Computed values

formula	symmetry	case	method	remark	result
Lu2ScGa5O12	I41/acd, no. 142	-	r²SCAN	-	magnetic moment 0.0 μ_B/atom
Pd4Tl	I4/m, no. 87	-	r²SCAN	-	magnetic moment 0.0 μ_B/atom
Be3HCO3(OH)	Pm, no. 6	-	r²SCAN	-	electronic contribution to the dielectric constant from r2SCAN 2.59
NdRh2Sb2	P4/nmm, no. 129	-	r²SCAN	4f moments left out; the magnetic order is undecided	magnetic moment 0.1 μ_B/atom
La3ThN4	R3m, no. 160	-	r²SCAN	-	crystallographic density D_x 8.01 g cm⁻³; cohesive energy of the solid 6.21 eV per atom; total DOS at the Fermi energy 0.225 per eV per atom
AlN: AlN with 5 N added, in charge state +2, structure fe63ff	-	-	PBEsol	-	net change in energy since the start -0.63 eV
barium monouranate (BaUO4)	P-1, no. 2	(01-1) facet	r2SCAN+rVV10	-	ionisation energy 5.4 eV
Pb2MgTeO6	Fm-3m, no. 225	-	HSE	-	computed minimum direct energy gap 4.22 eV
Si: silicon with 1 Ga, 1 N and 2 H added, and 1 Si removed, structure 912d5f	-	-	r²SCAN	-	net change in energy since the start -0.27 eV
γ-TCP	-	-	r2SCAN+rVV10	-	magnetic moment 0.0 μ_B/atom
1.55 µm of AlGaAs2, doped to 1e15 cm⁻³	-	-	band-to-band tunnelling in the simulated diode, from HSE06-matched PBE bands	an upper limit	log₁₀ J_tun at breakdown -20 A/cm²
AcMgI5	P2/m, no. 10	-	r2SCAN+rVV10	-	computed E_g 2.3 eV
K2PdH6	Fm-3m, no. 225	-	r2SCAN+rVV10	-	E_form -0.3 eV per atom
Ba2Cu2ThTe5	Cm, no. 8	-	r2SCAN+rVV10	-	magnetic moment 0.0 μ_B/atom
L10 NiZn	P4/mmm, no. 123	(100) facet, treated as non-magnetic	GGA-PBE	-	surface energy 1.7 J m⁻²
rhombohedral aluminium carbide	-	(0001) facet	r²SCAN	-	ionisation energy 4.1 eV